Simulation summary

compound, case, method, remark, mean bond distance of the stretching bonds [Å]
α-cristobalite SiO2(101) with 4.9 single silanols per nm², "band of the O-H stretch of hydrogen-bonded OH bonded to Si (one mode per cell) at the reacting site after the step O-H* + Ir(EtCp)(cod) → O-Ir(cod)* + EtCpH (cod = 1,5-cyclooctadiene), 1.6 nm² cell", rev-vdW-DF2, the product may have lower forms, 0.990